Task: estimate the DFT-r2SCAN result for Z phase (CrNbN).
Answer: shear modulus μ 163 GPa and elastic modulus (E) 395 GPa

Q: What does an optimally tuned hybrid (PBE-based) give for RbPbCl3 (Cmcm)?
A: The tuned short-range Fock exchange fraction α is 41.6 % and the spread of the WF selected for tuning is 1.48 Å².

Task: estimate the DFT-r2SCAN result for Ag2HfSiO5 (P212121, #19).
Answer: E_form -2.31 eV/atom

Task: estimate the DFT-r2SCAN result for tetragonal MnCuAs.
Answer: E_form -0.24 eV/atom

Task: estimate the r2SCANh result for Pd2TiO6 (P2/m, #10).
Answer: volume per atom 10.3 Å³ per atom

Task: estimate the DFT-r2SCAN result for InW2N5 (Cc).
Answer: net spin moment 0.00 Bohr magnetons per atom

Q: What does DFT-r2SCAN give for Al2RuO5 (Pnnm, #58)?
A: The volume per atom is 11.7 Å³ per atom.

Task: estimate the r2SCAN+rVV10 result for TiAgAu2P5 (C2/m, #12).
Answer: volume per atom 17.1 Å³ per atom

Q: What does r2SCAN+U give for NiPd2O3 (Pmna)?
A: The E_form is -0.78 eV/atom.

Task: estimate the DFT-r2SCAN result for W2FeB2 (P4/mbm, #127).
Answer: E_form -0.38 eV/atom

Q: What does r2SCAN+rVV10 give for Sr3WTe5 (P-1, #2)?
A: The net spin moment is 0.00 Bohr magnetons per atom.

Q: What does r2SCAN+U give for NiTiSiO5 (P21/m, #11)?
A: The computed electronic band gap is 3.38 eV.

Q: What does DFT-r2SCAN give for Mo3Fe10Al20Si6 (I4/mmm, #139)?
A: The site magnetic moment (max.) is 1.22 Bohr magnetons, the saturation magnetisation μ_0M_s is 0.00 T, the absolute DOS spin polarization at EF is 0.00 % and the magnetic energy difference ΔE = E_other − EFM (lowest-energy other order) is -58 meV per magnetic atom.

Q: What does DFT-r2SCAN give for Mg5Si (P4/nmm, #129)?
A: The E_form is -0.06 eV/atom.

Q: What does DFT-r2SCAN give for Mo2SiO5 (R-3c, #167)?
A: The volume per atom is 11.9 Å³ per atom.

Task: estimate the r2SCAN+rVV10 result for GaSnTaS5 (P-1, #2).
Answer: crystallographic density Dx 4.89 g/cm3, energy relative to the most stable decomposition products 52 meV atom⁻¹ and cohesive energy 4.60 eV/atom

Task: estimate the DFT-r2SCAN result for LuCoC(100) surface (P21/c, #14) (non-spin-polarized).
Answer: surface formation energy 1.22 J/m²

Q: What does r2SCAN+U+rVV10 give for Fe9(OH)27·5H2O (P1, #1)?
A: The E_form is -1.23 eV/atom.

Task: estimate the r2SCAN+U result for Cu15Fe3Sc16AlTiO38N (Cm, #8) (remark: the magnetic order is undecided).
Answer: net spin moment 0.07 Bohr magnetons per atom

Task: estimate the r2SCAN+rVV10 result for LaAg3SnO5 (P21/c, #14).
Answer: E_form -1.60 eV/atom

Task: estimate the r2SCAN+U result for TiReO4 (I41md, #109).
Answer: shear modulus μ 94 GPa and elastic modulus (E) 250 GPa

Task: estimate the r2SCAN+rVV10 result for SbPO4 (P4/nmm, #129).
Answer: E_form -1.93 eV/atom

Q: What does r2SCAN+U give for Ni7O8 (C2/m)?
A: The E_form is -1.10 eV/atom.

Task: estimate the r2SCAN+rVV10 result for CaCdAlAsS2 (R3m, #160).
Answer: bulk modulus B0 64 GPa